Computed values

formula	symmetry	case	functional	remark	result	observed
isolated system of one neutral iridium atom and one neutral thallium atom	-	lowest state found, E(AB) − E(A) − E(B)	scalar-relativistic r2SCAN	not checked against measurements; lacks spin-orbit coupling, which matters here	two-body interaction energy at 2 Å separation 1.608 eV; two-body interaction energy at 2.2 Å separation -1.272 eV; two-body interaction energy at 2.4 Å separation -2.503 eV	-
IGZO (InGaZnO₄)	P2/m	Al_Zn–Va_O complex, ordered cation arrangement, at the O site with 2 Ga and 2 Zn nearest neighbours, mean distance 2.03 Å, net magnetization 1 μB in charge state +2 and 0 μB in charge state +1, metastable structure in charge state +2	HISS	one charge is never the lowest (negative U); the pair isn't bound at some charges; such barriers missed their lab check, and real ones can be far lower	height of the crossing point above the initial-state minimum in the configuration coordinate diagram, electron capture at q = +2 0.06 eV; non-radiative electron-capture barrier by Marcus theory, starting from charge state +2 0.03 eV; classical thermal barrier for hole capture from the 1D configuration-coordinate model, starting charge state +1 0.13 eV; ΔEb for h⁺ capture (Marcus), initial charge state +1 0.14 eV	-
Mo(110) + 4.8 H/nm² (adsorbed on the bare surface)	-	reaction 1/2 H2(g) → H(surface), surface area of 0.84 nm² per cell	rev-vdW-DF2//r2SCAN+rVV10	r2SCAN+rVV10 missed its lab check	cumulative average reaction energy up to this coverage, starting from zero -0.72 eV; average reaction energy from 3.6 per nm² to this coverage -0.72 eV	-
the gas-phase reaction [AlCl2(OMe)]2 → 2 AlCl2(OMe)	-	-	ωB97M-V//PBE0-D3(BJ)	not checked against measurements	dissociation enthalpy (T = 298 K) 288.1 kJ/mol; Gibbs free energy of reaction at 298 K and 1 bar 225 kJ/mol; Gibbs free energy of reaction at 500 K and 1 bar 179 kJ/mol; Gibbs free energy of reaction at 700 K and 1 bar 135 kJ/mol	-
zinc-blende Si₀.₅Ge₀.₅	F-43m	Oᵢ–Oᵢ complex, chemically ordered alloy, defect charge 0	r²SCAN	such values missed their lab check; one k-point can split like atoms by about 0.3 eV	initial-state Ge 2p core-level binding energy shift relative to the pristine crystal for an atom 6.5 Å from the defect center 0.08 eV	-
carbon (C)	Fd-3m	point defect Feᵢ, charge state +1, 1 unpaired electron, free-carrier scattering neglected, defect concentration 1 × 10²⁰ cm⁻³	HSE06 (partly with r2SCAN force constants) + T-matrix and Boltzmann transport	the same calculation in r2SCAN missed its lab check on dopants that give free carriers; leaves out scattering by the defect's spin or reorientation; from a small supercell, whose images affect the defect strongly	lattice thermal conductivity κL at 300 K with the defect modeled as a massless force-constant perturbation 494 W m-1 K-1	-
silicon (Si)	-	Cᵢ–Oᵢ complex, charge 0, atom: Si with 1 C at 1.76 Å, 1 O at 1.86 Å and 3 Si at 2.31 to 2.54 Å, 1.8 Å from the defect	PBEsol ΔSCF on r2SCAN geometries	such values missed their lab check; one k-point can split like atoms by about 0.3 eV; the frozen core may make Si's shifts 10 to 20% too large	change in silicon 2p binding energy from its perfect-crystal value 0.79 eV	-
Au2Be	I4/mmm	-	RPBE	not checked against measurements	resistivity–mean free path product for transport along a, constant-λ approximation 9.00 ×10⁻¹⁶ Ω m²; ρ₀λ product along c (constant mean free path approximation) 8.97 ×10⁻¹⁶ Ω m²; directionally averaged resistivity–mean free path product, constant-λ approximation 8.99 ×10⁻¹⁶ Ω m²	-
wurtzite GaN with Mg on 16.7% of the cation sites and Ti on 16.7% of the cation sites	-	(0001) film at 0% biaxial strain, one quasi-random Ga32Mg8Ti8N48 cell, single domain	PBEsol	not checked against measurements	piezoelectric tensor element e33 1.14 C m⁻²; piezoelectric tensor element e31 -0.44 C m⁻²; piezoelectric tensor element e15 -0.24 C m⁻²; e31,f -0.89 C m⁻²	-
amorphous SiO₂ surface bearing 4.1 OH groups per nm²	-	MoO2Cl2 adsorbed on a full inhibitor layer of butylphosphonic acid (bound by BuPO3H2 + OH* → PC4H10O3* + H2O; 3.4 per nm²), less one molecule per cell,, A = 1.45 nm² per cell	r2SCAN+rVV10	not checked against measurements; one patch of a glass that a learned potential made; the slab has a lower form	molecular adsorption energy (negative if bound) -1.24 eV	-
epsilon-dititanium nitride	-	-	r²SCAN	-	lattice constant a 4.9349 angstrom; c lattice constant 3.0228 angstrom	a = 4.943, c = 3.036 Å (anti-rutile type, 298 K)
reaction Al(CH₃)₃(g) + SiH₄(g) → Al(SiH₃)(CH₃)₂(g) + CH₄(g)	-	-	transition-state theory with Eckart tunneling on r2SCAN-D4//ωB97X-D3(BJ)	not checked against measurements	decadic logarithm of the reaction rate constant in cm³ per molecule per second at 100 °C in the high-pressure limit -26.9; decadic logarithm of the reaction rate constant in cm³ per molecule per second at 200 °C in the high-pressure limit -23.9; decadic logarithm of the reaction rate constant in cm³ per molecule per second at 300 °C in the high-pressure limit -21.9; decadic logarithm of the reaction rate constant in cm³ per molecule per second at 400 °C in the high-pressure limit -20.5	-
(111) SrTiO₃/SrZrO₃ perovskite SL	-	periodic 3/1 stack of cation planes, vanishing stress tensor, sp. gr. P-1	PBEsol	not checked against measurements	minimum Γ-point optical phonon wavenumber (40-atom cell, without LO/TO splitting) 33 cm^-1; frequency of the hardest optical Γ mode in the 40-atom cell with no LO-TO correction 826 cm^-1	-
*SiH₂Cl₂ → *SiH₂Cl + *Cl over Ir(111)	-	-	optB88-vdW//rev-vdW-DF2	the same calculation in rev-vdW-DF2 missed its lab check; it probably has a faster way to split; only an estimate, as no saddle converged; a reactant or product has no intact minimum	TS energy vs. gas-phase reactant -0.38 eV	-
gas-phase reaction HCOOH → CO2 + H2	-	-	r2SCAN+rVV10//PBE0-D3(BJ)	the same calculation in ωB97M-V missed its lab check on main-group barriers	activation enthalpy ΔH‡ at 298 K, one step 261.3 kJ/mol	-
Mo/N-terminated β-Mo₂N(001) with adsorbed MoN	-	-	r2SCAN+rVV10//rev-vdW-DF2	the same calculation in rev-vdW-DF2 missed its lab check	formation energy E_f with respect to solid molybdenum and gaseous NH₃ and H₂ 1.53 eV	-
amorphous phase of In-Ga-Zn-O with 1:1:2 cation stoichiometry	-	Ga atom (bonded to 4 O; 3.17 Å from the defect) at an O vacancy holding one H (charge -1; as H on metal; the missing O was bonded to 2 Ga and 1 Zn; nearest metals In at 1.8 Å, Zn at 2.1 Å, Ga at 2.7 Å, In at 3.0 Å and Ga at 3.1 Å)	LAK on r2SCAN geometries	such values missed their lab check; a learned potential made the glass; it may ionize in a larger cell; metals trap two of the electrons, and in HSE06 such forms are almost never as stable as charge +1	C_Q (e²qQ/h) of ⁷¹Ga -12.3 MHz	-
*CH₃C(CH₂)(O)C(CH)CH₂ → *CH₃C(CH)(O)C(CH)CH₂ + *H over Ru(10-11)	-	-	rev-vdW-DF2	not checked against measurements	surface reaction energy ΔE, each adsorbate in its own cell 0.00 eV	-
clean RuAl(110)	-	surface Al atom (bonded to 6 Ru and 4 Al, and to Cl and Si of the adsorbate; level with the adsorbate-free surface's top heavy atom) beside reacted SiCl2 (split into ClSi (on Al and Ru) and Cl (on Al and Ru)), adsorbate coverage of 1.00 per nm²	PBEsol ΔSCF on r2SCAN+rVV10 geometries	its lab check passed, but had no case like this; its calibration, in a metal, may not carry over; other products may be lower	Al 2p3/2 binding energy (referenced to the Fermi level, calibrated to one measured line) 72.62 eV	-
surface-fluorinated (-111)-oriented monoclinic HfO₂ (fluorine areal density 18.3 nm⁻²)	-	surface F atom (bonded to Hf; 0.5 Å below the adsorbate-free surface's top heavy atom) beside intact adsorbed EtOH, adsorbate coverage of 0.76 per nm²	PBEsol ΔSCF on r2SCAN+rVV10 geometries	its lab check passed, but had no case like this; the surface is metastable, as it has a lower form; a bond of the surface opens	F 1s core-electron binding energy (CEBE) from the adsorbate-free substrate's vacuum level on a scale anchored to one measured line 691.07 eV	-
β-Si3N4	P63/m	Ge on Si's site, charge -2, atom: N with 2 Si at 1.62 Å, 1.8 Å from the defect	r²SCAN	-	QTAIM atomic charge of N in the ground state -2.23 e; Δq_Bader(N) relative to the pristine bulk 0.10 e	-
macedonite (lead titanate)	-	point defect Bi_Pb	DD-RSH-CAM	-	nearest-neighbour distance dNN of Bi (neighbour: O), charge +1 2.24 angstrom; bismuth displacement from the lattice site in the +1 charge state 0.20 angstrom; nearest-neighbour distance dNN of Bi (neighbour: O), charge 0 2.23 angstrom; bismuth displacement from the lattice site in the 0 charge state 0.20 angstrom	-
the gas-phase protolysis Rh(CH2CHCH2)(CO)2 + HCOOH → Rh(HCOO)(CO)2 + CH3CHCH2	-	-	transition-state theory with Eckart tunneling on ωB97M-V//ωB97X-D3(BJ)	this method missed its lab check on rates; part of the path wasn't followed, so the barrier may be higher	decadic logarithm of the reaction rate constant in cm³ per molecule per second at 100 °C in the high-pressure limit -24.3; decadic logarithm of the reaction rate constant in cm³ per molecule per second at 200 °C in the high-pressure limit -22.4; decadic logarithm of the reaction rate constant in cm³ per molecule per second at 300 °C in the high-pressure limit -21.1; decadic logarithm of the reaction rate constant in cm³ per molecule per second at 400 °C in the high-pressure limit -20.2	-
the gas-phase dissociative electron attachment e⁻ + Si(CH2tBu)Cl3 → SiCl3 + CH2tBu⁻	-	-	PBE0-D3(BJ)//ωB97X-D3(BJ)	not checked against measurements	thermodynamic threshold (T = 0 K) 3.73 eV	-